DFT-PBEsol run on AlGa₂SbAs₂ in Cm finished: density = 4.914 g cm⁻³, average nearest-neighbour interatomic distance = 2.483 angstrom, lattice parameter a = 17.88 angstrom, b-axis lattice constant = 4.123 angstrom, c = 8.253 angstrom, conventional unit cell angle β = 103.4 deg
DFT-r2SCAN run on ZrLa₄Si₂O₁₂ in R3̄ finished: density = 6.615 g cm⁻³, average nearest-neighbour interatomic distance = 1.962 angstrom, lattice parameter a = 5.420 angstrom, c = 26.50 angstrom, average distance between Zr and its 6 nearest neighbours = 2.063 angstrom, average distance between Si and its 6 nearest neighbours = 1.813 angstrom
DFT-PBEsol run on Sn2HfGe3Si2O16 in Pmm2 finished: density = 6.491 g cm⁻³, average nearest-neighbour interatomic distance = 1.858 angstrom, lattice parameter a = 6.341 angstrom, b-axis lattice constant = 6.442 angstrom, c = 5.925 angstrom, average distance between Ge and its 6 nearest neighbours = 1.925 angstrom
DFT-PBEsol run on SrBaTe₂O₆ in Pm finished: density = 5.579 g cm⁻³, average nearest-neighbour interatomic distance = 2.043 angstrom, b-axis lattice constant = 5.878 angstrom, c = 6.924 angstrom, conventional unit cell angle β = 106.1 deg, average distance between Ba and its 7 nearest neighbours = 2.753 angstrom